[r²SCAN] Al_Si at the CoSi2(111)/Ru(0001) coincidence interface (Si-terminated CoSi2), lowest-energy site, 1 solute per 0.86 nm², 7:13 coincidence of surface cells, 5.2° rotation, Ru strained 2% and 2% (remark: an idealized interface, with no sites tried inside the Ru): nearest Co neighbour distance from the Al solute = 2.34 Å, nearest Si neighbour distance from the Al solute = 2.62 Å, nearest Ru neighbour distance from the Al solute = 2.73 Å, net atomic charge of the Al solute (Bader) = 2.19 e, V_Vor(Al solute) = 13.4 Å^3